Computed values

r2SCAN+rVV10 predicts that BaPdGeSi2 (I4mm, tetragonal) (remark: doubtful: it includes the strain energy of another functional's geometry) has a formation energy of -0.54 eV per atom. r2SCAN+D3(BJ) gives BaMgBiH (P4/nmm) a formation energy of -0.80 eV per atom.